| Formula | Space group | System | Functional | Remark | Result |
|---|---|---|---|---|---|
| W replacing Si at the (011) twin boundary in NiSi with the MnP structure | - | one impurity atom per 0.66 nm² | r2SCAN | not checked against measurements | segregation energy from a substitutional site in bulk NiSi (negative if bound) (most stable site) -0.05 eV |
| monoclinic β-Ga2O3 (C2/m) with 1.67% of the Ga atoms replaced by Mo (6.3×10²⁰ cm⁻³) | - | r2SCAN cell dimensions of the dopant-free crystal, periodic neutral dopants on 6-coordinate sites with O ligands, spin-orbit effects excluded | LAK on r²SCAN geometries | not checked against measurements | dopant scattering potential for electrons (rms matrix element times cell volume, between states 0.56 Å⁻¹ apart and 0.92 eV from the band edge) 31 eV Å³ |
| hafnium diarsenide | No. 62 | r²SCAN geometry, b < a < c setting | LAK | - | product ρλ of resistivity and mean free path (constant mean free path, along a) 68.6 ×10⁻¹⁶ Ω m²; product ρλ of resistivity and mean free path (constant mean free path, along b) 103 ×10⁻¹⁶ Ω m²; product ρλ of resistivity and mean free path (constant mean free path, along c) 166 ×10⁻¹⁶ Ω m²; product ρλ of resistivity and mean free path (constant mean free path, from the conductivity's mean over directions) 98.9 ×10⁻¹⁶ Ω m² |
| amorphous In-Ga-Zn oxide (In:Ga:Zn = 5:1:3) | - | Zn atom (bonded to 4 O; to 5 O without the defect; 2.50 Å from the defect) at an O vacancy (charge +2; the missing O was bonded to 2 In and 2 Zn; nearest metals In at 2.4 Å, Zn at 2.5 Å, Zn at 2.5 Å, In at 2.7 Å and Zn at 3.0 Å) | HSE06 on r²SCAN geometries | such values missed their lab check; a learned potential made the glass | quadrupole coupling C_Q of ⁶⁷Zn 37.8 MHz |
| zero-bias (short-circuit) wurtzite AlN(0001) capacitor with two SrO-terminated SrMoO3(001) contacts | - | 8 cation planes thick, cubic perovskite SrMoO3 strained to fit the film, single domain, at the interface that the polarization points away from | r²SCAN+rVV10 | not checked against measurements; an electrode reconstructed; an interface reacted | areal density of contacts from the film's N to the electrode's Mo 1.3 per nm²; shortest length of contacts from the film's N to the electrode's Mo 1.73 Å; mean length of contacts from the film's N to the electrode's Mo 1.73 Å; areal density of contacts from the film's Al to the electrode's O 4.0 per nm²; shortest length of contacts from the film's Al to the electrode's O 1.88 Å; mean length of contacts from the film's Al to the electrode's O 1.88 Å |
| reaction cyclo[CH(SiH)CHCHCHCH]* → cyclo[CH(Si)CHCHCHCH]* + H* on Si-terminated TiSi(210) (axes b < c < a) | - | - | harmonic transition-state theory on rev-vdW-DF2 | this method missed its lab check on barriers | log10 of the forward rate constant in s⁻¹ (200 °C) 7.5; log10 of the forward rate constant in s⁻¹ (300 °C) 8.5; log10 of the forward rate constant in s⁻¹ (400 °C) 9.2; log10 of the backward rate constant in s⁻¹ (300 °C, per site at unit coverages) 10.2 |
| ZrO2 + 6.25 at.% Gd (cation basis), orthorhombic Pbca, antipolar, with 1.56% of O sites empty to balance the dopant charge | - | +3% biaxial strain relative to the polar phase's (001) plane, lowest-energy orientation for this phase, one Zr30Gd2O63 SQS cell | HSE06 on r²SCAN+rVV10 geometries | not checked against measurements; 4f levels left out | highest filled level relative to the polar Pca21 film's (aligned at the anions) -0.02 eV; lowest empty level relative to the polar Pca21 film's (aligned at the anions) -0.02 eV |
| bare Si0.5Ge0.5(100), with buckled dimers (p(2×2)) | - | surface Si atom (bonded to 2 Si, and to O of the adsorbate; 0.6 Å below the adsorbate-free surface's top heavy atom) beside reacted MoO2Cl2 (split into ClMoO2 (on Ge and Si) and Cl (on Si)), coverage 0.82 per nm² | r²SCAN+rVV10 | one random arrangement of the alloy; other products may be lower | shortest bond length Si-Si 2.35 Å; longest bond length Si-Si 2.37 Å; bond length Si-O (to the adsorbate) 1.68 Å |
| wurtzite-structure Al0.75Sc0.25N with 4.17% of its cation sites occupied by Gd | - | relaxed lattice parameters and positions (zero stress), one Al34Sc12Gd2N48 SQS, no configurational averaging | PBEsol | - | longitudinal sound speed along c at open circuit 8.50 km/s |
| interstitial H near the interface of monoclinic HfO2(001) on amorphous SiO2 | - | 4.4 Å into the amorphous SiO2 from interface 2, bonded to 1 O at charge +1, bonded to 1 Si at charge -1 | TASK | one site in one model; a metastable level in HSE06; the same calculation in HSE06 missed its lab check | transition level above valence band of monoclinic HfO2 (0/-1) 1.72 eV |
| reaction RhCp(CO)2* → RhCp(CO)* + CO* on Rh(111) precovered with 5.1 O per nm² | - | A = 1.57 nm² | rev-vdW-DF2 | this method missed its lab check on clean surfaces' barriers; the saddle has no imaginary mode on a rigid slab | activation barrier from the adsorbed reactant 0.07 eV; energy of the transition state relative to the gas-phase reactant -2.66 eV; energy of the transition state less that on the clean surface, both relative to the gas 0.46 eV |
| monoclinic HfO2 | P21/c | Si on Hf's site next to interstitial O, charge -1, spin 1/2, about C1 symmetry, nucleus: O with 3 Hf at 2.09 to 2.15 Å, 4.45 Å from the atom with the most spin | r²SCAN on HSE06 geometries | this charge is never the stable one; in a test radical the isotropic part was over 25% off the all-electron value | isotropic ¹⁷O hyperfine coupling a -8.41 MHz; axial ¹⁷O hyperfine coupling b (A∥ = a + 2b) -3.08 MHz |
| w-aluminum nitride | - | carbon at the aluminum position, charge 0, spin 1/2, about Cs symmetry, nucleus: Al with 4 N at 1.87 to 1.94 Å, 2.76 Å from the atom with the most spin, mean of 2 alike | HSE06 | the sign means little, as η is near 1 | quadrupole coupling eQVzz/h of ²⁷Al -3.99 MHz; field-gradient asymmetry η 0.93 |
| clean Mo(110) | - | bis(ethylcyclopentadienyl)ruthenium adsorbed on a full inhibitor layer of bis(dimethylamino)dimethylsilane (bound by SiMe2(NMe2)2 → SiC6H17N2* + ½ H2; 2.0 per nm²), supercell area 1.54 nm², p_gas = 10 Pa | transition-state theory on rev-vdW-DF2//r²SCAN+rVV10 | not checked against measurements; with estimated vibrations | log10 of the equilibrium fractional coverage by the intact molecule, ignoring reactions (250 °C) -8.6 |
| interstitially C-doped Σ17 (1 -5 5)/(-7 -1 1) asymmetric GB (61.9°) in CoSi2 (C1, fluorite) | - | stability rank 56 (of 107 sites, from the most stable down) by ML interatomic potential, 0.99 solute atoms per nm² of area | PBEsol | not checked against measurements; may depend on the cell's size | segregation energy from its most stable site in bulk CoSi2 (negative if bound) 0.42 eV |
| gas-phase dissociative electron attachment e⁻ + GaMe2(CH2SiMe3) → GaMe2 + CH2SiMe3⁻ | - | - | ωB97M-V//ωB97X-D3(BJ) | not checked against measurements | thermochemical threshold energy at 0 K 2.43 eV |
| amorphous Al2O3 surface at a coverage of 7.2 F atoms per nm² | - | N atom (bonded to 2 C, and to Al of the surface) of intact adsorbed pyridine, surface coverage 0.90 nm⁻² | PBEsol ΔSCF on r²SCAN+rVV10 geometries | its lab check passed, but had no case like this; one small patch, and a learned potential made the glass; the surface is metastable, as it has a lower form | core-level N 1s binding energy (from the vacuum level of the adsorbate-free surface, calibrated to one measured line) 406.79 eV |
| reaction Ru(chd)(CO)3* + O* → Ru(cyclo[CH2CHCHCHCHCH])(CO)3* + OH* on Ru(10-15) | - | chd: 1,3-cyclohexadiene | RPBE//rev-vdW-DF2 | the barrier may be far too high, as the path may not begin at the reactant's lowest pose | activation barrier from the separately adsorbed reactants 1.45 eV |
| splitting of chemisorbed NH3 into adsorbed NH2 and a hydrogen adatom on Si-terminated NbSi2(10-12) | - | - | RPBE//rev-vdW-DF2 | - | activation barrier from the adsorbed reactant 1.16 eV; energy of the transition state relative to the gas-phase reactant 0.70 eV |
| W-site Nb in free-standing 2H-WSe2 single layer | - | - | dielectric-dependent range-separated hybrid r²SCAN | depends on the cell's size; such values missed their lab check | transition level above valence band (0/-1) 0.81 eV; transition level below conduction band (0/-1) 1.77 eV; transition level relative to the vacuum level (0/-1) -4.96 eV |
| reaction cyclo[CCH2CHCHCHCHCHCH]* → CH2CCHCHCHCHCHCH* on Al-terminated θ-CuAl2(001) | - | - | optB88-vdW//rev-vdW-DF2 | the same calculation in rev-vdW-DF2 missed its lab check | activation barrier from the adsorbed reactant 1.24 eV |
| polar orthorhombic ZrO2 (space group 29) with cation-site Sr at 3.12% and compensating O vacancies on 1.56% of the O sublattice | - | (111) film, +2% epitaxial strain, one Zr31SrO63 SQS supercell | r²SCAN+rVV10 | - | volume per cation site 34.91 Å³; mean polar displacement of the anions from their fluorite sites 0.256 Å; mean in-plane stress (positive if tensile) 5.8 GPa |
| gas-phase dissociative electron attachment e⁻ + AlH(nBu) → Al(nBu) + H⁻ | - | - | ωB97M-V//ωB97X-D3(BJ) | not checked against measurements | thermochemical threshold energy at 0 K 1.15 eV |
| fluorinated monoclinic ZrO2(-111), with 18.0 F per nm² | - | top Zr atom (originally bonded to already come out onto the surface, 6.4 Å from its site, and has 6 F) carrying 2 HCOO (the surface has 2 F fewer), in a rebuilt form of the surface, 1.33 nm² cell | r²SCAN+rVV10 | includes a rearrangement of the surface; the surface has many rebuilt forms, and lower ones may exist; the surface is metastable, as it has a lower form | Bader charge of the Zr atom 2.82 e; total Bader charge of the ligands -1.29 e; outward displacement of the Zr atom -1.30 Å; length of the Zr atom's shortest bond to the surface 2.15 Å; number of the Zr atom's remaining bonds to the surface 4 |